Computed values

We ran r2SCAN on LiIn5Se8 [P-42m] and found that its mean atomic volume is 29 Å3/atom.
We ran r2SCAN+U on Mg₃V₂O₅ [C2/m, No. 12] and found that its mean atomic volume is 10 Å3/atom.
When Ba₂PoO₄ [Cmce, No. 64] is calculated with r2SCAN, the mean atomic volume is 19 Å3/atom.
When Pb₂PtO₆ [Pnnm, No. 58] (spin-unpolarized) is calculated with r2SCAN, the mean atomic volume is 14 Å3/atom.
We ran r2SCAN+U on FeRe3O12 [Fd-3] and found that its mean atomic volume is 23 Å3/atom.
When SrEuSiO4 [Cmcm] is calculated with r2SCAN, the mean atomic volume is 15 Å3/atom.
We ran r2SCAN+rVV10 on CaPbTe₂ [P4/mmm, No. 123] and found that its mean atomic volume is 33 Å3/atom.
We ran r2SCAN+U+rVV10 on Mo₂Cl₇ [Cmm2, No. 35] and found that its mean atomic volume is 27 Å3/atom.
When Cr₃Se₃Br₂Cl [P31m, No. 157] is calculated with r2SCAN+rVV10, the mean atomic volume is 23 Å3/atom.
When C₃H₄O₂Se [P-1, No. 2] is calculated with r2SCAN+rVV10, the mean atomic volume is 11 Å3/atom.
When Be₃(SO₄)₂Cl₂ [I-42d, No. 122] is calculated with HSE06, the mean atomic volume is 20 Å3/atom.
We ran r2SCAN on barium platinate (BaPtO₃) [P6₃/mmc, No. 194] and found that its mean atomic volume is 15 Å3/atom.